Calculated properties

one added water molecule (whole or as two hydroxyls) in amorphous InGaZnO4 of low density (5.53 g/cm³), at a site beside a void where it rests at charge 0 as two hydroxyls, with O bonded to Zn at 1.96 Å, In at 2.22 Å, and O bonded to In at 2.23 Å, In at 2.23 Å, In at 2.57 Å
functional: hybrid DFT (HSE06)
remark: a learned potential made the glass; not checked against measurements, and a related check on crystals missed; one site in one model; includes a lasting rearrangement of the glass
energy as two hydroxyls less that as the whole molecule: -0.41 eV

interstitial H2O (molecular or as 2 OH) in a-In-Ga-Zn-O with In:Ga:Zn = 2:1:1, at a site beside a void where it rests at charge 0 as two hydroxyls, with O bonded to Zn at 2.06 Å, In at 2.11 Å, and O bonded to Ga at 1.85 Å, Zn at 2.04 Å
functional: HISS
remark: a learned potential made the glass; not checked against measurements, and a related check on crystals missed; one site in one model
energy as two hydroxyls less that as the whole molecule: -0.63 eV

one added water molecule (whole or as two hydroxyls) in amorphous In-Zn oxide (In:Zn = 1:3), at a site beside a void where it rests at charge 0 as two hydroxyls, with O bonded to Zn at 2.05 Å, Zn at 2.10 Å, In at 2.15 Å, and O bonded to Zn at 2.04 Å, Zn at 2.08 Å, Zn at 2.10 Å
functional: DFT (r2SCAN)
remark: a learned potential made the glass; not checked against measurements, and a related check on crystals missed; one site in one model
energy as two hydroxyls less that as the whole molecule: -0.38 eV

one added water molecule (whole or as two hydroxyls) in amorphous In-Ga oxide (In:Ga = 1:1), at a site beside a void where it rests at charge 0 as two hydroxyls, with O bonded to In at 2.12 Å, In at 2.17 Å, and O bonded to Ga at 1.99 Å, Ga at 2.09 Å, In at 2.27 Å
functional: hybrid DFT (HSE06)
remark: a learned potential made the glass; not checked against measurements, and a related check on crystals missed; one site in one model; includes a lasting rearrangement of the glass
energy as two hydroxyls less that as the whole molecule: -0.06 eV